Task: estimate the PBEsol result for NaBC (P-6m2).
Answer: formation energy -0.03 eV atom⁻¹

Q: What does vdW-DF3-opt2 give for LiCuC2 (P4/mmm)?
A: The formation energy is 0.30 eV atom⁻¹.

Q: What does PBEsol give for ZrHfNb2N4 (P3m1)?
A: The formation energy is -1.57 eV atom⁻¹.

Task: estimate the GAM result for TaTiFe4 (F-43m) (remark: doubtful).
Answer: formation energy -0.07 eV atom⁻¹

Q: What does SevenNet-l3i5 (machine-learned potential) give for AgHg2ScSe4 (I-42m)?
A: The formation energy is -0.58 eV atom⁻¹.

Q: What does HSE06 give for ZnZr2N (R-3m) (remark: doubtful: it includes the strain energy of another functional's geometry)?
A: The formation energy is -1.05 eV atom⁻¹.

Q: What does PBEsol give for Ca2Ag3Ga (Cm)?
A: The formation energy is -0.35 eV atom⁻¹.

Q: What does LDA give for ZrSe2I2 (C2/m) (remark: doubtful: it includes the strain energy of another functional's geometry)?
A: The formation energy is -1.12 eV atom⁻¹.

When MgSiO3 (enstatite (orthorhombic), Pbca) is measured, the formation enthalpy is -1545.6 kJ/mol (298.15 K).
Q: What does MACE-MPA-0 (machine-learned potential) give for cubic MgSiO3 perovskite?
A: The formation energy is -2.52 eV atom⁻¹.

Q: What does MACE-MPA-0 (machine-learned potential) give for SrCaAgAs (F-43m)?
A: The formation energy is -0.69 eV atom⁻¹.

Q: What does MS1 give for Cd2PbS2Te (P3m1)?
A: The formation energy is -0.43 eV atom⁻¹.

Task: estimate the HSE06+D3(BJ) result for B2S2Te9 (C2).
Answer: formation energy 0.24 eV atom⁻¹

Task: estimate the r2SCAN result for Al2B3P4Sb (R3m).
Answer: formation energy -0.19 eV atom⁻¹

Task: estimate the BEEF-vdW result for CdSnAsSb (R3m).
Answer: formation energy -0.06 eV atom⁻¹

Q: What does rev-vdW-DF2 give for ZnSiN2 (R3m)?
A: The formation energy is -0.62 eV atom⁻¹.

Q: What does r2SCAN give for TiSnTe (P4/nmm)?
A: The formation energy is -0.45 eV atom⁻¹.

Q: What does PBEsol give for HfMoNiSi2 (I-4m2)?
A: The formation energy is -0.47 eV atom⁻¹.

Task: estimate the PBEsol result for AcLaTl2SeS3 (Pm).
Answer: formation energy -1.47 eV atom⁻¹

Q: What does r2SCAN give for SiSbTe3 (R-3) (remark: doubtful: it includes the strain energy of another functional's geometry)?
A: The formation energy is -0.14 eV atom⁻¹.

Task: estimate the r2SCAN result for InGa5Sb6 (P3m1).
Answer: formation energy -0.21 eV atom⁻¹

Task: estimate the PBEsol result for YZrAl6 (P-6m2).
Answer: formation energy -0.43 eV atom⁻¹

Task: estimate the HSE06 result for In2Al3P5 (I-4m2).
Answer: formation energy -0.56 eV atom⁻¹

Q: What does rVV10 give for Ti2HgI2Br2 (C2/m) (remark: doubtful: it includes the strain energy of another functional's geometry)?
A: The formation energy is -0.97 eV atom⁻¹.

Task: estimate the r2SCAN+D3(BJ) result for In4AsBi3 (P-43m) (remark: doubtful: it includes the strain energy of another functional's geometry).
Answer: formation energy -0.09 eV atom⁻¹